First-principles data

| Crystal | Space group | Case | Theory | Remark | Result |
|---|---|---|---|---|---|
| otherwise H-passivated Ge(110) surface | - | reaction AlCl3(g) → AlCl2* + Cl* (dissociative adsorption) at two bonded surface atoms (bare Ge and bare Ge), surface supercell of 1.36 nm² | r2SCAN+rVV10 | - | d(Al–Ge) at the TS (bond formed) 2.44 Å; d(Cl–Ge) at the TS (bond formed) 2.23 Å; TS bond length of the Al–Cl bond that is cleaved 3.55 Å; lower bound on the imaginary mode frequency at the first-order saddle point 25 cm⁻¹ |
| regular Sn-Al bond with added 2 F near the interface of amorphous Al2O3 on SnO(001) | - | depth in SnO = 0.7 Å, relative to interface 1 | HSE06+D3(BJ) | one site in one model; not checked against measurements | E_bind(2 F) referenced to free atoms, positive for binding, q = 0 for both initial and final states 8.74 eV; dissociation energy into 2 free F atoms, Fermi level at the VBM of SnO 8.74 eV; dissociation energy into 2 free F atoms, Fermi level at midgap of SnO 8.74 eV; binding energy relative to 2 atomic F (positive if bound), EF = E_VBM + Eg of SnO 8.74 eV |
| HZO | No. 7 | (Al_Hf–Ti_Hf) defect complex, polar orthorhombic phase, Hf and Zr in alternate (001) planes, charge 0, spin 1/2, about C1 symmetry, nucleus: Al with 6 O at 1.87 to 2.02 Å, part of the defect, 1.87 Å from the atom with the most spin | DD-PBE0 on HSE06 geometries | a lower, rearranged state exists | ²⁷Al quadrupolar coupling constant -5.22 MHz; N↑ − N↓ in the atom's Voronoi cell -0.009 electrons |
| the transition state of the gas-phase ligand exchange HfCl4 + SiF4 → HfCl3F + SiClF3 | - | singlet path | ωB97X-D3(BJ) | - | Hf···Cl separation in the bond undergoing cleavage 2.51 Å; Hf-Cl Mayer bond order (breaking bond) 0.63; Si···F separation in the bond undergoing cleavage 1.75 Å; Si-F Mayer bond order (breaking bond) 0.72; forming Hf–F bond length 2.17 Å; Mayer bond order of the forming Hf-F bond 0.37 |
| the reaction CH3CCH2* → CH2CCH2* + H* on Al-terminated NiAl(100) | - | - | optB88-vdW//rev-vdW-DF2 | not checked against measurements | ΔE_rxn (species adsorbed separately) -0.46 eV |
| solution equilibrium [Ti(H2O)6]^3+ + C2H4O7P2^4- <=> [Ti(C2H5O7P2)(OH)(H2O)3]^- + 2 H2O (water as solvent) | - | ligand, in any protonation state: 1-hydroxyethane-1,1-diphosphonate | r2SCAN-D4/SMD//B3LYP-D4 with no outer waters | the same calculation in ωB97M-V/SMD missed its lab check; the method's mean absolute error on like measurements is 10.1 log units | log stability constant (log₁₀ K) at 25 °C 52.6 |
| amorphous gallium-zinc oxide (5:1 Ga:Zn) | - | Ga atom (bonded to 5 O at 1.87 to 1.99 Å), quenched, defect-free, sample ID 5 | DFT-r2SCAN | such values missed their lab check; a learned potential made the glass | C_Q(⁷¹Ga) 22.2 MHz; η (EFG) 0.16 |
| Ru(0001), with a quarter layer of O in hcp hollows (2×2) | - | F atom (bonded to S; one of 2 alike) of intact adsorbed SF4, coverage 0.99 per nm² | RPBE ΔSCF on r2SCAN+rVV10 geometries | its lab check passed, but had no case like this; at best metastable, as a reacted form is lower; a bond of the surface opens | F 1s core-level binding energy (CLBE, Fermi-level reference, aligned to one measured peak) 684.76 eV |
| gaseous GaF3(py) | - | name: trifluoro(pyridine)gallium | G0W0@ωB97X-D3(BJ)//ωB97X-D3(BJ) | not checked against measurements | binding energy of occupied level 20, counted from the highest, with levels of like energy grouped 31.0 eV; binding energy of occupied level 21, counted from the highest, with levels of like energy grouped 34.9 eV |
| Rh atom dissolved interstitially in amorphous LaAlO3 | - | charge state +2, EF at midgap, averaged over the lowest-energy site of each cell | HSE06 on r2SCAN geometries | not checked against measurements; a learned potential made the glass | dissolution energy with respect to a free Rh atom -2.66 eV |
| diamond cubic Si | Fd-3m | B on Si's site next to interstitial Fe, net spin 4 μB at charge +1 and 3 μB at charge 0 | HISS | such values missed their lab check | E_rel (q = +1, from the q = 0 geometry) 0.10 eV; Huang–Rhys factor in charge state +1, starting from the geometry of charge state 0 4.1; ħω_eff, charge state q = +1, along the +1/0 configuration coordinate 26 meV; E_rel (q = 0, from the q = +1 geometry) 0.11 eV; Huang–Rhys factor in charge state 0, starting from the geometry of charge state +1 4.2; ħω_eff, charge state q = 0, along the +1/0 configuration coordinate 27 meV |
| reaction Ir(C2H4)2(acac)* → Ir(CH3C(O)CHC(CH2)O)(C2H4)2* + H* on Ir(100) | - | acac: acetylacetonate | r2SCAN+rVV10//rev-vdW-DF2 | the same calculation in rev-vdW-DF2 missed its lab check; it probably has a faster way to split | Ea from the adsorbed reactant 0.49 eV; saddle-point energy with respect to the gaseous reactant -3.80 eV |
| Ge at the coincidence interface of Mo(110) with β-Si3N4(0001) | - | one solute atom per 1.05 nm², matched at 15:2 surface cells, rotated by 19.5°, Si3N4 strained by 3.6% and 1.5% | DFT-r2SCAN | not checked against measurements; an idealized interface, with no sites tried inside the Si3N4; the fracture surfaces are metastable | ΔE_seg (free surface) for a solute moving from a bulk Mo substitutional site onto the Mo fracture surface, negative if bound -1.79 eV |
| reaction CoCp(CO)2* → Co(CO)2* + (Cp)* on Si-terminated CoSi2(111) precovered with 2.0 (Cp) per nm² | - | A = 1.49 nm² | r2SCAN+rVV10//rev-vdW-DF2 | the same calculation in rev-vdW-DF2 missed its lab check on clean surfaces' barriers; the layer rearranges into a higher form than its reference, and a lower one may exist; the search may have missed a lower arrangement of the layer; any barrier to entering the layer is left out; DFT didn't follow the whole path | saddle-point energy with respect to the gaseous reactant 0.36 eV |
| InSb (F-43m) with Si on 1.56% of the Sb sites (2.3×10²⁰ cm⁻³) | - | periodic array of neutral dopants, at the undoped r2SCAN+rVV10 lattice, no spin-orbit coupling | DFT-r2SCAN | not checked against measurements | band velocity at the Fermi surface normalized to the undoped band's (corrected for the dopant array's band folding) 0.99; spectral weight retained by the unfolded band at EF 99 %; Si-derived fraction of the band at the Fermi level EF 0.9 %; replaced-atom character of the undoped band at the Fermi surface 1.2 % |
| niobium trialuminide | No. 139 | chlorine trapped by the niobium vacancy, Cl adjacent to 8 Al | PBEsol on rescaled r2SCAN geometries | not checked against measurements | interstitial Cl–vacancy binding energy without zero-point correction (positive = attractive) 4.58 eV; Cl–vacancy binding energy (relative to interstitial Cl, positive for attraction, with r2SCAN ZPE correction) 4.59 eV |
| the second intermediate in the aqueous cleavage of the Si-O bond of SiF3-OSiH3 (a cluster model of SiO2) by HF2⁻ | - | 4 further explicit waters, etchant at 1 mol/L, associative path; at this point: adduct | B3LYP-D4/C-PCM | - | distance between the central Si and the leaving O 1.878 Å |
| single Mg adatom at an A step (with a square microfacet) of Al(111) | - | - | transition-state theory on r2SCAN+rVV10 | this method missed its lab check on barriers; only a scale, as the barrier is under 3 kT | per-path rate constant for adatom hopping on the terrace at 25 °C 7.1e+11 s⁻¹; per-path rate constant for adatom hopping on the terrace at 100 °C 8.2e+11 s⁻¹; per-path rate constant for adatom hopping on the terrace at 250 °C 9.8e+11 s⁻¹; per-path rate constant for adatom hopping on the terrace at 400 °C 1.1e+12 s⁻¹ |
| supported Al_6 cluster on 1L SnS2 (1T polytype) | - | most stable 3D or vertical isomer | r2SCAN+rVV10 | - | min. d(Al–Al), intracluster 2.49 Å; d_min to surface S 2.29 Å; cluster-projected net spin moment, Hirshfeld scheme 0.0 μ_B; adhesion energy from a single-point free-cluster reference at the supported geometry (positive if bound) 6.88 eV |
| parallel bilayer of GaS with its upper layer shifted 1/6 of the cell's long diagonal from AbbA AbbA stacking | - | at -2% biaxial strain, sites lettered from the bottom, anions in capitals, AbbA BccB is at 1/3 | r2SCAN+rVV10 | not checked against measurements | E_rel (reference: AbbA BccB stacking) 35.63 meV per unit cell; van der Waals gap (distance between facing atomic planes) 3.544 Å; change in electrostatic potential from the bottom vacuum to the top vacuum -1.9 mV |
| transition state of the gas-phase protolysis Ni(dmap)2 + CH3OH → Ni(CH3O)(dmap) + Hdmap | - | singlet path; Hdmap: 1-dimethylamino-2-propanol, dmap: 1-dimethylamino-2-propoxide | ωB97X-V | spin-contaminated | forming H–O bond length 1.14 Å; Mayer bond order of the forming H-O bond 0.58 |
| zincblende boron nitride | - | (C_N–C_N) defect complex, charge 0, atom: N with 4 B at 1.57 to 1.60 Å, 2.6 Å from the defect | DFT-r2SCAN | - | net Bader charge on N in the ground state -2.15 e; Δq_Bader(N) relative to the pristine bulk 0.04 e |
| amorphous In-Ga-Zn oxide (In:Ga:Zn = 3:2:1) | - | O atom (bonded to 3 In; to 2 In and 1 Ga without the defect; 3.46 Å from the defect) at an O vacancy (charge +2; the missing O was bonded to 1 In and 2 Ga; nearest metals Ga at 1.9 Å, Ga at 2.1 Å, In at 2.1 Å, In at 3.3 Å and Ga at 3.5 Å) | LAK on r2SCAN geometries | such values missed their lab check; a learned potential made the glass; includes a lasting rearrangement of the glass | ¹⁷O quadrupolar coupling constant C_Q 5.46 MHz |
| hafnium silicate | No. 141 | W_Hf defect | r2SCAN with HSE06 band edges | a further charge may be stable | maximum stable charge state 2 e; minimum stable charge q_min -4 e |